Calculations on cubic Laves phase Cr₂Nb ((001)-plane biaxial strain: +0.5%) with HISS yield a density of states within about 0.2 eV of the Fermi level of 0.487 states/eV per atom, an energy relative to the unstrained cell of -0.282 meV/atom and a mean in-plane stress, positive in tension of -1.677 GPa.